First-principles data

TaSe2 (tantalum selenide) (P-6m2), Ga substituting for Ta (site 1 of 3), 6.25% Ga-doped by rVV10 -> DOS within ~0.4 eV of EF 0.665 states/eV per atom
TaNbW6 (Imm2), (010) surface, 11.2 Å film by PET-MAD-S 1.6 (machine-learned potential) -> surface formation energy 3.25 J m⁻²
WVO4 (tungsten vanadium oxide) (P-421m), (0 0 1) face, thickness t = 11.1 Å by DFT (PBEsol) (remark: doubtful: the cell isn't fully relaxed) -> work function 4.61 eV
intermetallic IrRh2Zn (I4/mmm) by PBEsol+DMFT -> maximum PM-phase persistent d-shell moment 0.067 Bohr magnetons, largest instantaneous d-shell magnetic moment 1.234 Bohr magnetons, QP mass enhancement 1.106